When arsenic on the selenium site in a sheet of niobium diselenide (in-plane strain ε$_{xx}$ = ε$_{yy}$ = -0.75%, 12.5% As) is calculated with DFT (LDA) (remark: doubtful), the WF is 5.6 eV. When the (10$\bar{1}$0) face of NbTiBa$_{2}$S$_{6}$ (No. 164) (11.5 Å slab) is calculated with DFT (PBE), the WF is 3.4 eV.